Simulation summary

## monoclinic Co4Mn3P4W [Pm]
PBE results
energy of formation: -0.60 eV per atom

## tetragonal ordered Mg0.8Zn0.2Se [I4/m]
PBE results
energy of formation: -1.06 eV per atom

## monoclinic NbSe6Te2W3 [Pm]
r2SCAN results
remark: doubtful: it includes the strain energy of another functional's geometry
energy of formation: -0.55 eV per atom

## orthorhombic C4Ge2Si5Zr [Pmm2]
PBE results
energy of formation: 0.17 eV per atom

## tetragonal Al2KZn2 [I4/mmm]
r2SCAN+D3(BJ) results
remark: doubtful: it includes the strain energy of another functional's geometry
energy of formation: 0.12 eV per atom

## Cd2SeTe [P3m1]
LDA results
energy of formation: -0.43 eV per atom

## monoclinic ordered Hf0.125Zr0.75Ti0.125N [P2/m]
SevenNet-l3i5 (machine-learned potential) results
energy of formation: -1.72 eV per atom

## tetragonal AgAuZn2 [P4/mmm]
optB88-vdW results
remark: doubtful: it includes the strain energy of another functional's geometry
energy of formation: -0.11 eV per atom